Crystal; Symmetry; Theory; Remark; ΔHf [eV/atom]
Mg2Cd3O5; I-4m2; PBEsol; -; -1.67
SiGe5P8; Pm; LDA; -; 0.25
Ga2AlP3; Cm; MS2; doubtful: it includes the strain energy of another functional's geometry; -0.53
LiAu3; I4/mmm; PBEsol; -; -0.34
Zn2SeTe; P-4m2; PBEsol; -; -0.51
B4N3Sb; Amm2; LDA+SOC; doubtful: it includes the strain energy of another functional's geometry; -0.05
Na4Rh2HgSi; R3m; LDA; -; 0.04
Zr3C2; P63/mmc; LDA; doubtful: it includes the strain energy of another functional's geometry; -0.76
BaCaZr2O6; P4/mmm; LDA; -; -3.59
ScFe6Ge6; P6/mmm; PBE; -; -0.29
ZrHf3Si4; Pmm2; PBEsol; -; -0.56
Sc2GeTiO7; Cm; MS2; doubtful: it includes the strain energy of another functional's geometry; -2.99